DFT results

Crystal; Space group; System; Functional; Remark; Result; measured
Tb3PS2; Immm, orthorhombic; -; DFT-r2SCAN; -; variation of reflectance R with polarisation at 555 nm 6 points; -
ScCrTeO6; P-31c; (0001) surface; r2SCAN+U; may be polar; surface energy per unit area 2.13 J/m²; -
Ba2Fe2SiO7; Cmm2; -; r2SCAN+U; -; magnetization M 0.00 Bohr magnetons per atom; -
Al2Ge3As4; P-3m1, trigonal; -; DFT-HSE06; -; theoretical bandgap 0.00 eV; -
chalcopyrite In0.5Ga0.5P; I-42d, tetragonal; (110) surface plane; r2SCAN+rVV10; -; surface energy per unit area 0.93 J/m²; -
Sn2GeOsS4; P1, triclinic; -; DFT-r2SCAN; -; formation energy from the elements -0.38 eV atom⁻¹; -
GaAl2F7; Pmc2_1, orthorhombic; -; DFT-r2SCAN; -; volume per atom 12.2 Å^3/atom; -
LiAlW2Si3N8; P6_3/mmc, hexagonal; -; Boltzmann equation in r2SCAN; -; "relative coherence contribution to the lattice thermal conductivity at 300 K (BTE, r2SCAN) 1.50 %; ratio of largest to smallest principal lattice thermal conductivity at 300 K from the phonon Boltzmann equation at the r²SCAN level 16.71; smallest principal value of the lattice thermal conductivity tensor at 300 K from the Boltzmann transport equation with r²SCAN 5.85 W/m·K; mean fractional phonon linewidth at T = 300 K from r²SCAN Boltzmann transport calculations 0.59 %; average lattice thermal conductivity at 300 K (r2SCAN) 67.1 W/m·K"; -
potassium pentavanadate; P-1, triclinic; temperature: 300; r2SCAN+rVV10; -; κ_L,c(300 K) from DFT (r2SCAN) + phonon BTE 0.79 W/m·K; -
alumina; Cmc2_1, orthorhombic; -; r2SCAN, of the electrons alone, at long wavelengths; -; "n_max − n_min 0.023; real part of the refractive index 1.563"; Al2O3 (sapphire, R-3c): size of the birefringence = 0.0081 (single crystal, at 600 nm), refractive index = 1.762 (mean index)
tantalum diantimonide; C2/m, monoclinic; -; r2SCAN+rVV10; -; magnetization M 0.00 Bohr magnetons per atom; -
WOs3B8; P63/mmc; -; DFT-r2SCAN; -; r2SCAN resistivity of a square wire of width 8 nm at 300 K 9.9 μΩ cm; -
NaLiSb2Se4; R-3m; -; DFT-r2SCAN; -; "mass density 4.99 g cm⁻³; cohesive energy E_c 2.94 eV atom⁻¹"; -
TmY7Ac8O24; P-1; -; DFT-r2SCAN; 4f moments left out; magnetization M 0.00 Bohr magnetons per atom; -
Li2Ni5TiO8; Immm, orthorhombic; (110) surface plane; DFT-r2SCAN; may be polar; surface energy per unit area 1.12 J/m²; -
AgTe3; I4/mmm; -; DFT-r2SCAN; -; "shear modulus 19 GPa; E-modulus 50 GPa"; -
AlVO4; P-1; -; r2SCAN+rVV10; -; "mass density 3.36 g cm⁻³; ΔE vs. competing phases -23 meV/atom; cohesive energy E_c 6.24 eV atom⁻¹"; -
Al2CTe; I-42d, tetragonal; -; DFT-HSE06; -; "theoretical smallest valence-to-conduction band separation at the same k-point 1.37 eV; mass density 4.34 g cm⁻³; ΔE vs. competing phases 99 meV/atom"; -
gadolinium pyrogermanate; P1, triclinic; (102) surface plane; DFT-r2SCAN; perhaps lowered by a distortion; surface energy per unit area 1.06 J/m²; -
BeTe; F-43m; carriers: both; PBEsol, with the gap widened to HSE06's; -; "high-frequency dielectric constant with the band gap corrected to the HSE06 value 6.7; static permittivity ε_s (HSE06-corrected band gap) 7.8"; -
c-zirconium(IV) nitride; -; temperature: 300, carriers: electrons, doping: 19; DFT-r2SCAN; -; "effective polar optical phonon energy ħω_po 74 meV; longitudinal modulus used as AMSET input 339 GPa"; -
lanthanum disilicate; Pnma, orthorhombic; -; DFT-HSE06; -; "theoretical smallest valence-to-conduction band separation at the same k-point 6.79 eV; theoretical SOC-corrected band gap 6.79 eV"; -
Zn2CoMn9N12; P3m1, trigonal; -; DFT-r2SCAN; -; formation energy from the elements -0.33 eV atom⁻¹; -
Ca2PtInGaAs3; P-6m2; (10-13) surface; r2SCAN+rVV10; -; surface energy per unit area 0.95 J/m²; -